## Pt interface diffusion at the Ru(0001) ∥ TiN(111) CSL interface (Ti termination), near-coincidence 16:13 cell, rotated through 13.9°, TiN layer under 0.3% and 0.3% in-plane strain
RPBE results
remark: the same calculation in r2SCAN missed its lab check; an idealized interface
migration barrier of the pair of substitutional Pt and a vacancy on Ru sites (along [2-1-10]): 2.25 eV
migration barrier of the pair of substitutional Pt and a vacancy on Ru sites (along [01-10]): 2.25 eV